{"formula": "CSi7", "sg": "Amm2", "case": "neutral C vacancy, 32-atom cell", "xc": "DFT (PBEsol)", "density of states within about 0.4 eV of the Fermi level [states/eV per atom]": 0.223}